First-principles data

We ran DFT-r2SCAN on rhombohedral ordered Ba0.8Sr0.2 (R-3m) and found that its nearest neighbours (Ba–Sr) is 4.37 Å.
We ran r2SCAN+rVV10 on monoclinic zinc gallium bromide ZnGa2Br8 (C2/m) and found that its nearest neighbours (Ga–Br) is 2.28 Å and its nearest neighbours (Zn–Br) is 2.59 Å.
When triclinic Zn2Ga4Al5 intermetallic (P-1) is calculated with DFT-r2SCAN, the resistivity times mean free path along worst axis is 10.1 ×10⁻¹⁶ Ω m².
We ran r2SCAN+rVV10 shifted to the HSE06 gap on LaHIBr (R3m) and found that its refractive index at long wavelengths is 2.13, its electronic permittivity is 4.54, its refractive index at 589 nm is 2.21, its birefringence at long wavelengths is 0.046, its birefringence at 589 nm is 0.056 and its Abbe number is 21.
We ran DFT-r2SCAN on CrFe4Co10Ge5 (R-3m) and found that its energy of formation is -0.19 eV per atom.
We ran DFT-r2SCAN on rhombohedral LaMgAg4Al2 intermetallic (R-3m) and found that its reflectance (450 nm) is 46 %, its reflectance (550 nm) is 56 %, its reflectance (633 nm) is 59 % and its reflectance (650 nm) is 62 %.
When rhombohedral mercury manganese iodide HgMn3I8 (R-3m) is calculated with r2SCAN+U+rVV10, the volume is 34.7 Å³ per atom.
When Fe2Pd2Pt (Immm) is calculated with DFT-r2SCAN, the colour CIELAB (L*) is 82, the colour CIELAB (a*) is -2, the colour CIELAB (b*) is -1 and the colour CIELAB (C*) is 2.